formula  space group  system  functional  remark  result
trigonal GaAl2N3 (gallium aluminum nitride)  P3m1  [0001] axis strained by -3%, remaining dimensions unchanged  MACE-MPA-0 (machine-learned potential)  -  elastic strain energy 12.96 meV atom⁻¹; tension-positive uniaxial stress -12.90 GPa
moissanite-6H (SiC)  -  (10-10) biaxial strain, ε = -0.5%  DFT-PBEsol  -  elastic strain energy 0.891 meV atom⁻¹; mean in-plane stress (negative in compression) -2.783 GPa
orthorhombic HfSnO4 (hafnium tin oxide)  Cmmm  (100) biaxial strain, ε = -2.25%  DFT-PBEsol  -  elastic strain energy 22.52 meV atom⁻¹; mean in-plane stress (negative in compression) -13.38 GPa
pyrite-type PbO2  -  +4.5% shear deformation between [110] and [001]  SG4  -  elastic strain energy 5.486 meV atom⁻¹; tangential stress 2.995 GPa
AgGaSe2  P-4m2  +1.6% uniaxial strain along [110]  MS0  -  elastic strain energy -0.251 meV atom⁻¹; tension-positive uniaxial stress 0.531 GPa
tetragonal La2GeMoO8  I-4  (001) biaxial strain, ε = +2.4%  r²SCAN+SOC  -  elastic strain energy 10.74 meV atom⁻¹; mean in-plane stress (negative in compression) 5.072 GPa
BiGaO3  Pcca  +1.5% biaxial strain in the (010) plane  DFT (r2SCAN)  -  elastic strain energy 2.344 meV atom⁻¹; mean in-plane stress (negative in compression) 1.759 GPa
orthorhombic Sc2InN3 (scandium indium nitride)  Immm  (010) biaxial strain, ε = +0.8%  DFT (r2SCAN)  -  elastic strain energy 1.567 meV atom⁻¹; mean in-plane stress (negative in compression) 2.883 GPa
scheelite-type ZrSiO4  -  +2.4% equibiaxial strain in (001), other strain components zero  DFT-PBEsol  -  elastic strain energy 20.88 meV atom⁻¹; mean in-plane stress (negative in compression) 13.52 GPa
orthorhombic ordered Sn0.5Si0.5O2  Cmmm  (010) biaxial strain, ε = +2%  MACE-MPA-0 (machine-learned potential)  -  elastic strain energy 16.50 meV atom⁻¹; mean in-plane stress (negative in compression) 12.34 GPa
orthorhombic InAlPAs  Pmm2  (001) biaxial strain, ε = +2%  rSCAN  -  elastic strain energy 6.077 meV atom⁻¹; mean in-plane stress (negative in compression) 2.008 GPa
LiNbO3-type ZnSnO3  -  [1-100] axis strained by +4.5%, remaining dimensions unchanged  DFT (LDA)  -  elastic strain energy 21.21 meV atom⁻¹; tension-positive uniaxial stress 13.51 GPa
half-Heusler TiPtGe  F-43m  +1.5% uniaxial strain along [110]  r²SCAN+D3(BJ)-ATM  -  elastic strain energy 2.321 meV atom⁻¹; tension-positive uniaxial stress 2.878 GPa
trigonal CdZnSeTe  P3m1  -4.5% equibiaxial strain in (0001), other strain components zero  DFT-PBEsol  -  elastic strain energy 43.10 meV atom⁻¹; mean in-plane stress (negative in compression) -6.032 GPa
rhombohedral ScInS2 (scandium indium sulfide)  R3m  (0001) biaxial strain, ε = -3.6%  DFT (r2SCAN)  -  elastic strain energy 22.39 meV atom⁻¹; mean in-plane stress (negative in compression) -4.515 GPa
cubic Ba2GaNbO6 (barium gallium niobium oxide)  Fm-3m  (111) biaxial strain, ε = +1.5%  DFT-PBEsol  -  elastic strain energy 6.178 meV atom⁻¹; mean in-plane stress (negative in compression) 4.991 GPa
monoclinic CaPb2SnTe4 (calcium lead tin telluride)  P2/m  +1.2% uniaxial deformation along [001]  DFT (r2SCAN)  -  elastic strain energy 0.726 meV atom⁻¹; tension-positive uniaxial stress 0.579 GPa
Cs2MgH4  I4/mmm  +2.4% biaxial strain in the (100) plane, other dimensions held  MACE-MPA-0 (machine-learned potential)  -  elastic strain energy 3.394 meV atom⁻¹; mean in-plane stress (negative in compression) 1.082 GPa
trigonal ordered Hf0.5Ti0.5S2  P-3m1  (0001) biaxial strain, ε = +3.6%  r²SCAN+rVV10  -  elastic strain energy 27.55 meV atom⁻¹; mean in-plane stress (negative in compression) 5.681 GPa
cubic BN  -  +1.5% shear deformation between [110] and [001]  SevenNet-l3i5 (machine-learned potential)  -  elastic strain energy 1.451 meV atom⁻¹; tangential stress 5.233 GPa
orthorhombic CsPbBr3  -  [001] axis strained by +1.6%, remaining dimensions unchanged  DFT-PBEsol  -  elastic strain energy 0.648 meV atom⁻¹; tension-positive uniaxial stress 0.343 GPa
wurtzite-stannite Ag2ZnSiS4  -  +2% equibiaxial strain in (001), other strain components zero  DFT-PBEsol  -  elastic strain energy 7.442 meV atom⁻¹; mean in-plane stress (negative in compression) 2.835 GPa
monoclinic Ga3AlNAs3  Pm  +1% equibiaxial strain in (001), other strain components zero  optB86b-vdW  -  elastic strain energy 2.212 meV atom⁻¹; mean in-plane stress (negative in compression) 1.882 GPa
rocksalt TaC  -  (110) biaxial strain, ε = +1.6%  HSE03+SOC  doubtful  elastic strain energy 12.20 meV atom⁻¹
Pb2SeTe  P4/nmm  +1.6% biaxial strain in the (001) plane  SOGGA  -  elastic strain energy 6.569 meV atom⁻¹; mean in-plane stress (negative in compression) 2.080 GPa
orthorhombic ordered PbGe0.25Sn0.75  Cmm2  +1.2% uniaxial deformation along [001]  PET-MAD-S 1.6 (machine-learned potential)  -  elastic strain energy 0.464 meV atom⁻¹; tension-positive uniaxial stress 0.350 GPa
trigonal InGa5P5Sb  P3m1  (0001) biaxial strain, ε = -1.2%  r²SCAN+SOC  -  elastic strain energy 3.559 meV atom⁻¹; mean in-plane stress (negative in compression) -2.155 GPa
monoclinic NaAlSe2 (sodium aluminum selenide)  C2  [010] axis strained by +2.4%, remaining dimensions unchanged  DFT (r2SCAN)  -  elastic strain energy 1.383 meV atom⁻¹; tension-positive uniaxial stress 0.488 GPa
rhombohedral Pb2Sn2S3Se  R-3m  -4.5% uniaxial deformation along [0001]  r²SCAN+rVV10  -  elastic strain energy 8.410 meV atom⁻¹; tension-positive uniaxial stress -2.182 GPa
Zn4SSe3  I-42m  +2% uniaxial strain along [001], other dimensions held  Stillinger-Weber (force field)  -  elastic strain energy 2.879 meV atom⁻¹; tension-positive uniaxial stress 2.086 GPa
Sb3Se2  R-3m  -2.4% biaxial strain in the (0001) plane  r²SCAN+SOC  doubtful  elastic strain energy 6.514 meV atom⁻¹
FeSi-type CoSi  -  +3% uniaxial deformation along [111]  MACE-MPA-0 (machine-learned potential)  -  elastic strain energy 9.703 meV atom⁻¹; tension-positive uniaxial stress 9.388 GPa